{"compound": "cubic CuRuMoNi", "space_group": "F-43m", "method": "PBEsol", "density [g/cm³]": 10.33, "mean distance to the nearest neighbour [Å]": 2.554, "lattice constant a [Å]": 5.899, "mean distance from the Mo site to its 8 nearest neighbours [Å]": 2.554}
{"compound": "monoclinic Zr3W3C5", "space_group": "Cm", "method": "r2SCAN", "density [g/cm³]": 10.67, "mean distance to the nearest neighbour [Å]": 2.120, "lattice constant a [Å]": 5.521, "lattice constant b [Å]": 9.546, "lattice constant c [Å]": 5.550, "β of the conventional cell [°]": 109.6}